[Y(C<sub>4</sub>H<sub>3</sub>O<sub>6</sub>)(H<sub>2</sub>O)<sub>6</sub>](aq) (capped square antiprismatic, singlet, ligand bound by 1 alcohol O and 2 carboxyl O, protonated at alcohol O; ligand, in any protonation state: L-tartrate) was studied in ωB97M-V/SMD//B3LYP-D4 with no outer waters, where its bond order (Wiberg) of Y with the ligand's alcohol O equals 0.51, its smallest Y–O_carboxyl WBI equals 0.34, its largest Wiberg bond index between Y and a carboxyl O of the ligand equals 0.37, its WBI_min(Y–OH2) equals 0.21 and its largest Y–water Wiberg bond order equals 0.28.